Calculated properties

[r2SCAN (VASP, relaxed)] a-Ti0.50Si0.50/Si interface model 3 with In_Si in plane 4 (site 1, 4 Si in the first shell): segregation energy from the bulk = -0.778 eV, shift of the electron barrier = 0.579 eV, volume added by the dopant = 6.05 Å³